Crystal & Symmetry & Functional & Shear modulus of elasticity [GPa] & Young's modulus [GPa] \\
\hline
Ga2AlAs3 & I-4m2 & r2SCAN+rVV10 & 47 & 116 \\
ZnGaON & Pmc2$_{1}$, #26 & r2SCAN & 66 & 175 \\
alumotantite (aluminum tantalate) & - & r2SCAN+rVV10 & 144 & 366 \\
defect chalcopyrite cadmium thiogallate & I$\bar{4}$, #82 & r2SCAN & 23 & 59 \\
Sc$_{5}$MoN$_{6}$ & C2/m, #12 & r2SCAN & 173 & 412 \\
Nb$_{13}$In$_{3}$ & Amm2, #38 & r2SCAN & 42 & 116 \\
TaMn$_{3}$ & P3m1, #156 & r2SCAN & 103 & 233 \\
LaCu$_{2}$Sb$_{2}$ & P4/nmm, #129 & r2SCAN+rVV10 & 28 & 75 \\